| formula | space group | theory | result |
|---|---|---|---|
| PdTeS | Pca21, No. 29 | PBEsol | crystallographic density Dx 6.900 g/cc; ⟨dNN⟩ 2.405 Å; lattice parameter a 7.175 Å; unit cell dimension b 5.994 Å; lattice parameter c 5.956 Å; average distance from Te to its 3 nearest neighbors 2.559 Å |
| Na2HF | P4/mmm, No. 123 | PBEsol | crystallographic density Dx 2.118 g/cc; ⟨dNN⟩ 2.343 Å; average distance from F to its 6 nearest neighbors 2.347 Å; average distance from H to its 6 nearest neighbors 2.347 Å |
| W2NbTaSe6S2 | Pm, No. 6 | r²SCAN+D3(BJ) | crystallographic density Dx 7.885 g/cc; ⟨dNN⟩ 2.495 Å; lattice parameter a 5.797 Å; unit cell dimension b 3.342 Å; lattice parameter c 12.82 Å; lattice angle β of the conventional cell 90.14 degrees |
| AlSc2GaO6 | R3, No. 146 | PBE | crystallographic density Dx 4.446 g/cc; ⟨dNN⟩ 1.955 Å; lattice parameter a 5.171 Å; lattice parameter c 13.68 Å; average distance from Al to its 6 nearest neighbors 1.953 Å; average distance from Sc to its 6 nearest neighbors 2.136 Å |